DFT results

| Compound | Space group | System | Method | Remark | Result |
|---|---|---|---|---|---|
| a-InGaZnO$_4$ at a low density of 4.75 g/cm³ | - | O atom (bonded to 3 In and 1 Zn; 3.46 Å from the defect) at an O vacancy (charge 0; the missing O was bonded to 1 In, 1 Ga and 1 Zn; nearest metals In at 1.7 Å, Ga at 1.7 Å, Zn at 2.4 Å, Ga at 3.0 Å and Zn at 3.7 Å) | DFT (r2SCAN) | such values missed their lab check; a learned potential made the glass; the sign means little, as η is near 1 | electric quadrupole coupling constant C_Q of the O-17 nucleus -2.56 MHz; EFG asymmetry parameter η 0.99 |
| monoclinic HfO2 | P21/c | interstitial H next to interstitial O, charge 0, spin 1/2, about C1 symmetry | DD-PBE0 on HSE06 geometries | this charge is never the stable one | total hydrogen spin population 0.00 electrons; total hafnium spin population -0.02 electrons; total oxygen spin population 1.02 electrons |
| reaction AlH(CH$_3$)$_2$(g) + Si$_2$Cl$_6$(g) → Al(SiCl$_3$)(CH$_3$)$_2$(g) + SiHCl$_3$(g) | - | - | ωB97X-D3(BJ) | - | ΔS$_r$(T = 298 K, P = 1 bar) 17.0 J/(mol K); zero-point vibrational energy contribution to the heat of reaction 5.5 kJ/mol |
| reaction SiH2I2* → SiH2I* + I* on Si-terminated PtSi(011) (axes b < a < c) precovered with 3.8 CH2CHCH2 per nm² | - | 1.58 nm² cell | optB88-vdW//rev-vdW-DF2 | the same calculation in rev-vdW-DF2 missed its lab check on clean surfaces' barriers; the barrier may be too high, as the path starts above the reactants' lowest state; it binds differently on the clean surface | transition-state destabilization relative to the clean surface, both energies referenced to the gas (positive = less stable) 0.66 eV |
| the gas-phase ion-pair formation e⁻ + In(O2CH) → In⁺ + O2CH⁻ + e⁻ | - | - | B2GP-PLYP-D3(BJ)//ωB97X-D3(BJ) | not checked against measurements | thermochemical threshold at 0 K 6.78 eV |
| 5-layer stack of MoS2 in AbA BcB CaC AbA CaC stacking | - | sites lettered from the bottom, anions in capitals | rev-vdW-DF2 with spin-orbit coupling | not checked against measurements | electrostatic potential offset of layer 2 relative to layer 1 (averaged over each layer's atoms, layers labelled from the bottom) -52.8 mV; electrostatic potential offset of layer 3 relative to layer 2 (averaged over each layer's atoms, layers labelled from the bottom) -63.0 mV; electrostatic potential offset of layer 4 relative to layer 3 (averaged over each layer's atoms, layers labelled from the bottom) -61.4 mV; electrostatic potential offset of layer 5 relative to layer 4 (averaged over each layer's atoms, layers labelled from the bottom) 51.1 mV |
| gas-phase reaction HCl + cyclo[OSiH2OSiH2OSiH2] → HOSiH2OSiH2OSiH2Cl | - | second reactant: a molecular model of a siloxane ring of three Si; surface modeled: silica | ωB97X-D3(BJ) | - | hydrogen–chlorine distance across the broken bond in the product 2.55 Å; Mayer bond index for the cleaved H-Cl bond in the product 0.04; H-O distance in the product (new bond) 0.96 Å; Mayer bond order of the product's new hydrogen–oxygen bond 0.93; Si-Cl distance in the product (new bond) 2.07 Å; Mayer bond order of the product's new silicon–chlorine bond 1.07 |
| CH$_3$C(CH$_2$)OH adsorbed on the (111) facet of CoSi$_2$ with Si as the terminating layer | - | - | r2SCAN+rVV10//rev-vdW-DF2 | the same calculation in rev-vdW-DF2 missed its lab check | adsorbate binding energy (negative = attractive) -0.98 eV; formation energy relative to CH$_4$(g), H$_2$O(g) and H$_2$(g) 2.74 eV |
| hydroxyl-covered MgO(111) bearing 13.1 bridge-bonded OH per nm² | - | surface O atom (bonded to 3 Mg, and to Mg of the adsorbate; level with the adsorbate-free surface's top heavy atom) beside the adsorbed product of the step O-Mg(C5H5)* + H2O → O-Mg(OH)* + CpH (earlier: MgCp2 binds at O-H and loses Cp as CpH), coverage 1.09 per nm² | r2SCAN on r2SCAN+rVV10 geometries | the product may have lower forms | ground-state QTAIM charge of O -1.62 e; O Bader charge (core-hole state, incl. hole charge) -0.89 e |
| gaseous CoFCl | - | name: chlorofluorocobalt | CCSD(T)//ωB97X-D3(BJ) | not checked against measurements | IP_vert 11.07 eV; ionization energy (adiabatic) 10.74 eV |
| non-crystalline Ga-Zn oxide of metal composition Ga:Zn = 1:1 | - | hydroxyl's O at interstitial H (charge -1; with two electrons trapped on metals) | r2SCAN ΔSCF | a learned potential made the glass; without the cell's charged background, about 0.2 eV higher per unit of positive charge; some sites may ionize in a larger cell; most sites include a lasting rearrangement of the glass; most sites are probably less stable than at charge +1 | mean O 1s core-level binding-energy shift over 8 sites (relative to the O mean in the defect-free film) 0.87 eV; O 1s core-level binding energy shift relative to the O average in the defect-free film (minimum over 8 sites) 0.40 eV; shift in O 1s core-electron binding energy (ΔCEBE) from the O average of the film without defects, maximum of 8 sites 1.22 eV |
| amorphous In-Ga-Zn oxide (In:Ga:Zn = 1:1:2) | - | O atom (of a hydroxyl; neighbours Ga at 1.87 Å (which has 4 O), Zn at 1.93 Å (4 O); H at 1.012 Å; 1.01 Å from the defect) at interstitial H (charge +1; as a hydroxyl; nearest metals Zn at 2.3 Å, Ga at 2.4 Å, Ga at 2.7 Å, Zn at 2.9 Å and Zn at 3.1 Å) | LAK on r2SCAN geometries | such values missed their lab check; a learned potential made the glass; includes a lasting rearrangement of the glass; the sign means little, as η is near 1 | electric quadrupole coupling constant C_Q of the O-17 nucleus 4.71 MHz; EFG asymmetry parameter η 0.91 |
| reaction cyclo[CH(SiI2)CHCHCHCH]* → cyclo[CH(SiI)CHCHCHCH]* + I* on Si-terminated hexagonal MoSi2(10-11) | - | - | harmonic transition-state theory on rev-vdW-DF2 | this method missed its lab check on barriers; the surface itself rearranges; no saddle, as the path falls straight to the products | log10 k$_{fwd}$ (s⁻¹) at 200 °C 7.9; log10 k$_{fwd}$ (s⁻¹) at 300 °C 8.5; log10 k$_{fwd}$ (s⁻¹) at 400 °C 9.0; log10 of the site-normalized backward rate constant in s⁻¹ at unit coverages, 300 °C -1.1 |
| wet-etch step in which aqueous OH⁻ breaks the Ge-Si bond of the SiGe cluster model GeH(SiH$_3$)F-SiH$_3$ | - | 3 further explicit waters, etchant at 1 mol/L, associative path | ωB97M-V/C-PCM//B3LYP-D4 | this method missed its lab check; rough, as its top isn't a saddle; a lower path may exist; ωB97M-V's barriers for Ge and SiGe are far above those from measured etch rates | ΔG‡(25 °C, largest rise from reactants or any earlier minimum) 153.2 kJ/mol; log10 of the reaction rate per bond in 1/s from the Eyring equation at 25 °C with 1 M etchant -14.0 |
| subsurface interstitial O in stepped Ru(10$\bar{1}$5) | - | 1.0 O atoms/nm², most stable site up to 2.15 Å deep | rev-vdW-DF2 | - | height of the oxygen atom over the uppermost atoms of the pristine surface -1.27 Å; shortest O–Ru distance 1.94 Å; net charge on oxygen (Bader partitioning) -0.94 e |
| amorphous In-Ga-Zn-O (In:Ga:Zn = 1:3:2) | - | Ga atom (neighbours O at 1.77, 1.80 and 1.88 Å; nearest metal Ga at 2.87 Å; 1.7 Å from the defect) at an O vacancy (charge +1; the missing O was bonded to 3 Ga; nearest metals Ga at 1.7 Å, Ga at 1.9 Å, Ga at 2.2 Å, Ga at 3.4 Å and Ga at 3.5 Å) | HSE06 on r2SCAN geometries | not checked against measurements; a learned potential made the glass; this method's Ga and In couplings were 30 to 70% too small in two measured radicals; the isotropic part lacks core polarization; this form is never the stable one in HSE06 | A$_{iso}$(⁶⁹Ga) 384 MHz; smallest-magnitude principal value of the ⁶⁹Ga hyperfine tensor 345 MHz; intermediate-magnitude principal component of the gallium-69 hyperfine interaction 347 MHz; ⁶⁹Ga hyperfine tensor eigenvalue of greatest magnitude 460 MHz |
| pair of neutral Al and Cs atoms in vacuum | - | lowest electronic state found, head-on collision, by centre-of-mass energy | scalar-relativistic r2SCAN | not checked against measurements | r$_{min}$ at 1000 eV 0.554 Å; r$_{min}$ at 3000 eV 0.3707 Å |
| oxygen vacancy in amorphous In–Ga–Zn–O (In:Ga:Zn = 10:1:1) | - | mean over sites, Fermi level at the conduction band minimum, against ½O2 | HISS | a learned potential made the glass; not checked against measurements; some of its traps are shallow in r2SCAN, and may ionise in a larger cell | defect formation energy, q = 0 3.71 eV |
| Pca2_1 HfO$_2$:Ce (6.25% of cation sites) with the dopants placed in successive adjacent cation planes perpendicular to the polar phase's c axis | - | stress-free, Hf30Ce2O64 cell, uniform polarization reversal with oxygen crossing the cation planes, through Pbcm | r2SCAN+rVV10 | - | mean anion displacement relative to the cations 0.708 Å; average dynamical charge per anion along the switching path -2.05 e |
| zinc blende GaN with Zn on 16.7% of the cation sites and Hf on 16.7% of the cation sites | - | stress-free, one quasi-random Ga32Zn8Hf8N48 cell | DFT (r2SCAN) | not checked against measurements | lattice constant a 4.589 Å |
| Si DB backed by three Si atoms near the Si(001)/SiO$_2$ interface, interface model 3 | - | 0.9 Å into the Si from interface 2, Fermi level at the VBM of Si, against H2 molecules | HISS | one site in one model; not checked against measurements | defect formation energy at charge +1, measured from the H-passivated configuration of the site 1.19 eV; defect formation energy at charge 0, measured from the H-passivated configuration of the site 1.17 eV; defect formation energy at charge -1, measured from the H-passivated configuration of the site 2.44 eV |
| near-interfacial V_O in an amorphous Al$_2$O$_3$/InGaZn$_4$O$_7$ bilayer, both layers amorphous | - | 3.9 Å into the amorphous Al2O3 from interface 2, at a site bonded to 4 Al, Fermi level at the VBM of amorphous InGaZn4O7, against O2 molecules | hybrid DFT (HSE06) | one site in one model; a nearby site is lower; a lower state of another sort isn't counted; a lower structure may be missing; not checked against measurements | formation energy (q = +2) -1.41 eV |
| a single Ir adatom on TiN(111), with a full layer of O in the places of the next N | - | - | r2SCAN+rVV10 | this method missed its lab check on metal adatoms; the adatom is metastable, as it's lower once it enters or rearranges the surface; an idealized termination | adsorption energy referenced to the isolated gas-phase atom (negative if bound) -2.820 eV |
| first transition state (TS1) for HF$_2$⁻ attack on Si(NH$_2$)$_3$-NHBH$_2$ (a cluster representing SiBN) leading to Si–N bond rupture in water | - | 3 further explicit waters, etchant at 1 mol/L, associative path; at this point: Si-F forms | B3LYP-D4/C-PCM | - | Si–N(leaving group) distance 1.760 Å; magnitude of the imaginary frequency ν‡ 126 cm⁻¹; internuclear distance of the nascent Si–F bond 2.463 Å; bond angle between the attacking and departing groups 175 deg |